We ran HSE06 on the (110) tetragonal ZrTiPdIn surface in P4mm, No. 99 (12.8-Å-thick slab) and found that its calculated VBM–CBM gap is 0.00 eV.
When the (010) monoclinic Ta3NbV surface in C2/m, No. 12 (4.5-Å-thick slab) is calculated with PBEsol, the calculated VBM–CBM gap is 0.00 eV.
We ran HISS on the (110) tetragonal TaMo8 surface in I4/mmm, No. 139 (20.0-Å-thick slab) and found that its calculated VBM–CBM gap is 0.00 eV.
When a (100)-oriented film of HfZrSn2S8 (~12 Å thick) is calculated with HSE06, the calculated VBM–CBM gap is 1.26 eV.
We ran r2SCAN+D3(BJ) on TaMo2Se3S3 in Cm and found that its calculated VBM–CBM gap is 0.00 eV.
When the (101) surface of Ca5Ag4Zn in P4/mmm (3.6 Å film) is calculated with LDA, the calculated VBM–CBM gap is 0.00 eV.
When the (101) tetragonal Ti2Ni surface in I4/mmm, No. 139 (14.2-Å-thick slab) is calculated with r2SCAN, the calculated VBM–CBM gap is 0.00 eV.
We ran HSE06 on the (11-20) rhombohedral Ti2Fe3Sb2 surface in R3m, No. 160 (4.2-Å-thick slab) and found that its calculated VBM–CBM gap is 0.62 eV.
We ran mTASK on a 2D sheet of monoclinic Al3B5N5P3 in Cm, No. 8 (2-layer) (remark: doubtful: the cell may not be fully relaxed) and found that its calculated VBM–CBM gap is 1.13 eV.
When ScCrAs2 in R-3m is calculated with HSE06, the calculated VBM–CBM gap is 0.00 eV.
We ran HSE06 on the (010) monoclinic FrRbCu2Te2 surface in Cm, No. 8 (6.5-Å-thick slab) and found that its calculated VBM–CBM gap is 2.19 eV.
We ran r2SCAN on the (11-20) rhombohedral InAl4AsSb4 surface in R3m, No. 160 (4.3-Å-thick slab) and found that its calculated VBM–CBM gap is 1.81 eV.